Simulation summary

Within rev-vdW-DF2, MoH2Cp2 adsorbed on Mo(321) precovered with 6.6 CO per nm² (lateral cell area: 1.67 nm²) (remark: an adsorbate's ring lies on the surface, and has nearly left its metal) is found to have a minimum Mo(ads)-Mo(surf) bond distance of 2.76 Å, a shortest adsorbate-to-substrate C–Mo bond distance of 2.17 Å, a shortest adsorbate-to-substrate H–Mo bond distance of 1.96 Å, a longest carbon-carbon bond length in the adsorbate of 1.51 Å, a longest Mo–C bond in the adsorbed species of 2.39 Å and a longest Mo–H bond in the adsorbed species of 2.03 Å.